Task: estimate the DFT (r2SCAN) result for a complex of fluorine with a Ge dangling bond (back-bonded to 2 Ge + 1 O) in the near-interface region of SiO₂ on Ge(001) (0.6 Å from interface 1 on the Ge side) (remark: one site in one model; the site was built around H, so may be tight; a lower structure may be missing; not checked against measurements).
Answer: energy gained on binding F from an interstitial site 7.1 Å deep in the Ge (positive if bound), with E_F at the Ge valence-band maximum 2.14 eV, E_b (relative to F_i at 7.1 Å depth in Ge, E_F = E_V + E_g/2 of Ge, positive if bound) 1.88 eV and E_bind w.r.t. interstitial F lying 7.1 Å into the Ge (ε_F = E_CBM of Ge, positive if exothermic) 1.61 eV